NiCu (space group Pmmn), (012) surface, ending in NiCu over NiCu / r²SCAN / change in distance of the outermost Ni atoms from the slab midplane on relaxation -0.06 Å / change in distance of the outermost Cu atoms from the slab midplane on relaxation 0.02 Å